Computed values

With CCSD(T)//ωB97X-D3(BJ), we obtain for the gas-phase dissociative ionization e⁻ + SnH3Me → SnH2Me + H⁺ + 2 e⁻ (remark: not checked against measurements) a thermochemical threshold energy at 0 K of 16.84 eV.
With CCSD(T)//ωB97X-D3(BJ), we obtain for the gas-phase dissociative electron attachment e⁻ + SbH2(tBu) → SbH(tBu) + H⁻ (remark: not checked against measurements) a thermochemical threshold energy at 0 K of 2.08 eV.